Within r2SCAN+SOC, a neutral Ga antisite on the N site in orthorhombic ordered Sc3.5Ga1.5N [Cmmm] (pure-element reservoirs, 24-atom supercell) (remark: doubtful: it includes the strain energy of another functional's geometry) is found to have a ΔE_f of 6.26 eV.
Within PET-OMAD-S (machine-learned potential), a neutral Hf vacancy in HfTa3Nb2N6 [P3m1] (48-atom cell, from the pure elements) is found to have a ΔE_f of 1.73 eV.
Within vdW-DF3-opt1, a neutral native Hf interstitial in trigonal Hf2TaS5Te [P3m1] (pure-element reservoirs, 36-atom supercell) (remark: doubtful: it includes the strain energy of another functional's geometry) is found to have a ΔE_f of -1.59 eV.
Within PET-OMAD-S (machine-learned potential), a neutral Se vacancy (site 1 of 5) in ZrPt3Se5Te3 [P3m1] (36-atom cell, from the pure elements) (remark: doubtful: it includes the strain energy of another functional's geometry) is found to have a ΔE_f of 1.84 eV.
Within MACE-MPA-0 (machine-learned potential), a neutral Li interstitial defect in β-InSe [P6_3/mmc] (Se-rich case, periodic cell with 32 atoms) (remark: doubtful: it includes the strain energy of another functional's geometry) is found to have a ΔE_f of -1.34 eV.
Within PBEsol, a neutral vacancy on the S sublattice (site 3 of 5) in monoclinic ordered PbS0.9Se0.1 [C2/m] (pure-element reservoirs, 40-atom supercell) is found to have a ΔE_f of 2.17 eV.
A neutral vacancy on the S sublattice in orthorhombic Ag2ZnSnS2Te2 [Fmm2] (pure-element reservoirs, 32-atom supercell) was studied in r2SCAN, where its ΔE_f equals 1.79 eV.
Within HSE06, a neutral vacancy on the Y sublattice (next to 2 Ga, 6 Rh and 6 Y) in monoclinic Y6Rh5Ga [C2/m] (pure-element reservoirs, 24-atom supercell) (remark: doubtful: it includes the strain energy of another functional's geometry) is found to have a ΔE_f of 1.73 eV.
Within LDA, a neutral vacancy on the S sublattice (site 1 of 2) in rhombohedral Y8SiSe3S4 [R-3m] (pure-element reservoirs, 32-atom supercell) (remark: doubtful: it includes the strain energy of another functional's geometry) is found to have a ΔE_f of 4.72 eV.
Within SevenNet-l3i5 (machine-learned potential), a neutral vacancy on the Al sublattice (site 4 of 4) in rhombohedral Ga3Al4P6As [R3m] (pure-element reservoirs, 42-atom supercell) is found to have a ΔE_f of 3.84 eV.
Within HSE06, a neutral vacancy on the Na sublattice in rhombohedral NaGeCl3 [R3c] (pure-element reservoirs, 30-atom supercell) (remark: doubtful: it includes the strain energy of another functional's geometry) is found to have a ΔE_f of 4.14 eV.
A neutral B antisite on the Ni site in hexagonal Hf3Rh3Ni2B [P-62m] (pure-element reservoirs, 27-atom supercell) was studied in HSE06 (remark: doubtful: it includes the strain energy of another functional's geometry), where its ΔE_f equals 0.84 eV.
Within PBEsol, a neutral vacancy on the Nb sublattice in cubic NbPdCu4 [F-43m] (pure-element reservoirs, 24-atom supercell) is found to have a ΔE_f of 2.12 eV.
A neutral vacancy on the As sublattice (site 4 of 4) in monoclinic InGa5P2As4 [Cm] (pure-element reservoirs, 36-atom supercell) was studied in HSE06 (remark: doubtful: it includes the strain energy of another functional's geometry), where its ΔE_f equals 3.85 eV.
A neutral Rh antisite on the Sn site in hexagonal YRh3Sn2 [P6mm] (pure-element reservoirs, 36-atom supercell) was studied in r2SCAN+D3(BJ), where its ΔE_f equals 2.30 eV.
A neutral vacancy on the Nb sublattice in monoclinic Hf3Zr3Nb2N8 [C2/m] (pure-element reservoirs, 48-atom supercell) was studied in HSE06 (remark: doubtful: it includes the strain energy of another functional's geometry), where its ΔE_f equals 0.77 eV.
Within PBEsol, a neutral native Cl interstitial in tetragonal Cs2SnCl4Br2 [I4/mmm] (pure-element reservoirs, 36-atom supercell) is found to have a ΔE_f of 1.24 eV.
A neutral La vacancy (site 3 of 3) in La4Sb3O4 [C2] (33-atom cell, from the pure elements) was studied in r2SCAN (remark: doubtful: it includes the strain energy of another functional's geometry), where its ΔE_f equals 6.96 eV.
Within MACE-MPA-0+D3(BJ) (machine-learned potential), a neutral vacancy on the Te sublattice (site 7 of 10) in triclinic MgCdZn8Te10 [P1] (pure-element reservoirs, 40-atom supercell) is found to have a ΔE_f of 3.17 eV.
A neutral native Sn interstitial in triclinic AuSn3Sb [P1] (pure-element reservoirs, 30-atom supercell) was studied in HSE06 (remark: doubtful: it includes the strain energy of another functional's geometry), where its ΔE_f equals 1.79 eV.
A neutral Ca antisite on the Sn site in monoclinic K2CaSnO4 [P2/m] (pure-element reservoirs, 32-atom supercell) was studied in r2SCAN, where its ΔE_f equals 1.37 eV.
A neutral Se antisite on the Ag site in a sheet of AgSeO3 (pure-element reservoirs, 20-atom supercell) was studied in BLYP (remark: doubtful: it includes the strain energy of another functional's geometry), where its ΔE_f equals -1.47 eV.
A neutral vacancy on the Ni sublattice (site 2 of 3) in tetragonal CoPt6Ni5 [P4/mmm] (pure-element reservoirs, 48-atom supercell) was studied in r2SCAN, where its ΔE_f equals 1.19 eV.
A neutral vacancy on the C sublattice (next to 1 Ge and 3 Si) in triclinic ordered Ge2.5Si2.5C [P1] (pure-element reservoirs, 24-atom supercell) was studied in vdW-DF (remark: doubtful: it includes the strain energy of another functional's geometry), where its ΔE_f equals -1.25 eV.
A neutral vacancy on the Bi sublattice in hexagonal Hf6GaBi2 [P-62m] (pure-element reservoirs, 27-atom supercell) was studied in PBEsol, where its ΔE_f equals 3.54 eV.
Within PBEsol, a neutral vacancy on the Ti sublattice in rhombohedral LiTl2TiCl6 [R-3] (pure-element reservoirs, 40-atom supercell) is found to have a ΔE_f of 2.46 eV.
A neutral vacancy on the Sn sublattice (site 2 of 6) in orthorhombic Si7GeSn6 [Imm2] (pure-element reservoirs, 28-atom supercell) was studied in optB88-vdW (remark: doubtful: it includes the strain energy of another functional's geometry), where its ΔE_f equals 1.10 eV.
A neutral vacancy on the S sublattice (next to 2 Re and 1 V) in orthorhombic V2ReMoS8 [Pmm2] (pure-element reservoirs, 24-atom supercell) was studied in LDA (remark: doubtful: it includes the strain energy of another functional's geometry), where its ΔE_f equals 3.76 eV.
A neutral vacancy on the Si sublattice (site 3 of 5) in orthorhombic ordered Sn0.0625Si0.4375Ge0.5 [Pmm2] (pure-element reservoirs, 32-atom supercell) was studied in rev-vdW-DF2 (remark: doubtful: it includes the strain energy of another functional's geometry), where its ΔE_f equals 1.78 eV.
A neutral vacancy on the S sublattice (site 2 of 4) in orthorhombic TaNb2ReS8 [Imm2] (pure-element reservoirs, 24-atom supercell) was studied in r2SCAN+rVV10, where its ΔE_f equals 2.71 eV.
A neutral Pd vacancy (next to 1 Al, 7 Au and 5 Pd) in Pd6Au5Al [Immm] (24-atom cell, from the pure elements) was studied in PET-MAD-S 1.6 (machine-learned potential) (remark: doubtful: it relaxed to a cell whose proportions differ from the given one's by over 8%), where its ΔE_f equals 1.09 eV.
Within PET-OMat-S (machine-learned potential), a neutral Ti antisite on the Al site in trigonal Ti6Al2N [P-3m1] (pure-element reservoirs, 27-atom supercell) is found to have a ΔE_f of 1.32 eV.